Calculated properties

When the Sc-Ag-Ga-Al compound Sc4Ag2GaAl (space group R-3m) is calculated with r2SCAN meta-GGA, the average volume per atom is 19.7 A^3/atom. When the Ce-Pd-In compound Ce2Pd4In5 (space group P21/m) is calculated with r2SCAN meta-GGA, the magnetic moment per atom is 0.00 μ_B/atom. When barium iron rhenium oxide (Ba4FeRe2O12) (space group C2/m) is calculated with r²SCAN+U, the nearest-neighbour Re–O distance is 1.81 Å, the nearest-neighbour Fe–O distance is 2.06 Å and the nearest-neighbour Ba–O distance is 2.81 Å. When the Hf-V-Mo compound HfV4Mo (space group F-43m) is calculated with r2SCAN meta-GGA, the normalized volume derivative of the magnetic moment, (V/M)(dM/dV) is 14.8 and the K is 188 GPa.